DFT results

According to r2SCAN, Cr(i) migration in niobium disilicide (P6_222) has a q_Bader(Cr) at the transition state of -0.35 e, a magnetic moment of Cr at the transition state of 0.31 μB, a V_rel (saddle point) of 19.7 Å^3, a shortest Cr–Si separation in the transition-state geometry of 2.13 Å and a shortest Cr–Nb separation in the transition-state geometry of 2.42 Å.